First-principles data

Within HSE06 on r²SCAN geometries, an O atom (bonded to 2 In, 1 Ga and 1 Zn at 1.87 to 2.23 Å) in amorphous mixed oxide of indium, gallium and zinc in the atomic proportions 2:3:1 (pristine, quenched model 8) (remark: such values missed their lab check; a learned potential made the glass) is found to have an electric quadrupole coupling constant C_Q of the O-17 nucleus of 2.91 MHz.
Within HSE06 on r²SCAN geometries, an O atom (of a hydroxyl; neighbours Ga at 1.84 Å (which has 4 O), In at 2.11 Å (6 O); H at 1.002 Å; 1.0 Å from the defect) at an O vacancy holding two H (charge +2; as one H on metal and a hydroxyl; the missing O was bonded to 1 In, 1 Ga and 1 Zn; nearest metals Zn at 1.9 Å, Ga at 2.1 Å, In at 2.9 Å, Ga at 3.3 Å and Ga at 3.3 Å) in amorphous mixed oxide of indium, gallium and zinc in the atomic proportions 1:2:1 (remark: such values missed their lab check; a learned potential made the glass; the sign means little, as η is near 1) is found to have an electric quadrupole coupling constant C_Q of the O-17 nucleus of 5.74 MHz and an electric field gradient asymmetry parameter of 0.80.
An O atom (bonded to 4 In; 3.85 Å from the defect) at interstitial H (charge -1; as a hydroxyl; nearest metals In at 2.4 Å, In at 2.7 Å, In at 2.7 Å, In at 3.3 Å and In at 3.4 Å) in amorphous indium zinc oxide with an atomic In:Zn ratio of 2:1 was studied in LAK on r²SCAN geometries (remark: such values missed their lab check; a learned potential made the glass; it may ionize in a larger cell; metals trap two of the electrons, and in HSE06 such forms are almost never as stable as charge +1), where its electric quadrupole coupling constant C_Q of the O-17 nucleus equals 2.81 MHz.
Within LAK on r²SCAN geometries, an O atom (bonded to 1 Ga and 3 Zn; 2.88 Å from the defect) at an O vacancy holding two H (charge 0; as two H on metals; the missing O was bonded to 1 Ga and 3 Zn; nearest metals Ga at 1.8 Å, Zn at 2.0 Å, Zn at 2.7 Å, Zn at 2.8 Å and Zn at 3.1 Å) in amorphous gallium zinc oxide with an atomic Ga:Zn ratio of 1:5 (remark: such values missed their lab check; a learned potential made the glass) is found to have an electric quadrupole coupling constant C_Q of the O-17 nucleus of -1.51 MHz.